| Compound | Space group | System | Functional | Remark | Result |
|---|---|---|---|---|---|
| hexagonal HfB₂ | - | Hf-site Al, 12.5% Al doping | PBEsol | - | electronic DOS in a window of about ±0.4 eV centered on the Fermi energy 0.090 states/eV per atom |
| In4NPAs2 | Pmm2 | neutral P-on-As antisite, 32-atom cell, from the pure elements | HSE06 | doubtful: it includes the strain energy of another functional's geometry | formation enthalpy 0.01 eV |
| trigonal Zn₂Au₁₀Ga₉Sb₉ | #143 | well-separated dopants | r2SCAN | doubtful: the reference from which the result counts may be unsound | energy of the pair relative to the two isolated defects -0.195 eV |
| Na2NiSnO4 | P2/m | neutral Na-on-Ni antisite, 32-atom cell | r2SCAN | - | total magnetization of the cell 5 Bohr magnetons; highest spin magnetic moment among all atomic sites 1.484 Bohr magnetons |